r²SCAN predicts that Be2CuAlTe4 [I-42m] (at 1.5 GPa) has a total (electronic + ionic) dielectric constant of 9.1.

TASK predicts that monoclinic NbLaS4 [No. 13] has a me* of 1.19 m0.

GGA-PBEsol gives tetragonal Cu2Ru2YC [No. 123] a lowest optical-branch frequency at the BZ center (negative for an imaginary mode) of 78.27 cm^-1.

r²SCAN gives tetragonal Cu3SbTe4 [No. 121] a DOS within ~0.2 eV of EF of 0.295 states/eV per atom.

HSE gives tetragonal Ga4Ta2Zr [No. 139] a DOS within ~0.2 eV of EF of 0.164 states/eV per atom.

HSE predicts that cubic Nb3Se [No. 223] has a calculated electronic band gap of 0.00 eV.

GGA-PBEsol gives orthorhombic WNbSiP [No. 44] (remark: without LO-TO splitting) an ω_max(Γ) of 426 cm^-1.

DFT-LDA predicts that cubic InBiAu [No. 216] has an average volume per atom of 25.2 A^3/atom.

MACE-MPA-0 (machine-learned potential) predicts that Na2YAgI5Br [P1] has a Voigt–Reuss–Hill shear modulus of 3.11 GPa, an E_VRH of 8.35 GPa, a highest zone-center phonon frequency of the computed cell of 180.8 cm^-1, a Voigt-Reuss-Hill Poisson ratio ν_VRH of 0.342, a polycrystalline longitudinal sound velocity of 1.802 km s⁻¹ and an isotropic aggregate VS of 0.884 km s⁻¹.

GGA-PBEsol predicts that CaVSb2 [R3m] (remark: doubtful: it relaxed to a cell whose proportions differ from the given one's by over 8%) has a magnetic moment per atom of 0.36 μB per atom.

HSE gives RbKTe [P4/nmm] an average volume per atom of 45.0 A^3/atom.

GGA-PBEsol gives hexagonal FeVSb [No. 194] (+3% uniaxial strain along [1-100], other dimensions held) (remark: doubtful) a spin polarization near the Fermi level of 11.65 % and a max. atomic spin moment ms of 0.388 Bohr magnetons.

GGA-PBEsol predicts that Zr2AuGa [I4/mmm] has a DOS within ~0.2 eV of EF of 0.893 states/eV per atom, a Fermi-surface average of vF of 4.288 10⁵ m/s, a Voigt–Reuss–Hill shear modulus of 33.18 GPa, an E_VRH of 91.77 GPa, a second-order elastic constant C11 of 160.3 GPa and a second-order elastic constant C12 of 100.5 GPa.

GGA-PBEsol predicts that tetragonal K2RbFrOBr2 [No. 107] (on the lattice of FrRbK2OI2) has a lowest optical-branch frequency at the BZ center (negative for an imaginary mode) of 29.11 cm^-1.

WC gives Cu2InGaSe4 [I-4] an energy relative to the composition-weighted average of CuInSe2 and CuGaSe2 in their I-42m forms of -4.354 meV atom⁻¹.

GGA-PBEsol gives CsAgSn2O3 [C2] (remark: without LO-TO splitting) an ω_max(Γ) of 643 cm^-1.